{"compound": "trigonal O6Pt2Ti", "space_group": "P321, trigonal", "method": "r2SCAN+U", "computed smallest direct gap [eV]": 1.06}
{"compound": "PF3", "space_group": "Pnma", "method": "PBE0", "computed smallest direct gap [eV]": 8.09, "D_calc [g/cm^3]": 1.45, "decomposition energy (negative if stable) [meV atom⁻¹]": -1}